With GGA-PBEsol, we obtain for rutile NiF2 in P42/mnm (+1.6% uniaxial strain along [110]) a total magnetic moment per atom of 0.00 μ_B/atom. Calculations on PdNi5 in R32 (moments aligned ferromagnetically) with GGA-PBEsol yield a total magnetic moment per atom of 0.63 μ_B/atom. Calculations on TiV3O8 in C2/m (applied [100]–[010] shear of +2.25%) with HSE03 yield a total magnetic moment per atom of 0.25 μ_B/atom. With GGA-PBEsol, we obtain for PtNiCu2 in R3m a total magnetic moment per atom of 0.09 μ_B/atom. With GGA-PBE, we obtain for IrCoAl2 in P4/mmm (uniaxial ε_[110] = +2%, ε⊥ = 0) a total magnetic moment per atom of 0.07 μ_B/atom. With GGA-PBEsol, we obtain for CoCdCr4O8 in F-43m (on the lattice of CoZnCr4O8) a total magnetic moment per atom of 1.07 μ_B/atom. With revPBE, we obtain for RuRhPtNi in Pmmm a total magnetic moment per atom of 0.00 μ_B/atom. Calculations on KRb3Ni2O4 in Amm2 with r²SCAN yield a total magnetic moment per atom of 0.40 μ_B/atom. Calculations on Ca2MnOsO6 in I4/m with PBE+U yield a total magnetic moment per atom of 0.30 μ_B/atom. Calculations on Rb2MnSe2 in Ibam (+2.4% biaxial strain in the (100) plane) with AM05 yield a total magnetic moment per atom of 1.00 μ_B/atom. With WC, we obtain for CrTiCN in R3m (under biaxial strain of +2% in the (0001) plane) (remark: not the ground state) a total magnetic moment per atom of 0.46 μ_B/atom. With DFT-LDA, we obtain for IrCo5 in Amm2 a total magnetic moment per atom of 1.38 μ_B/atom.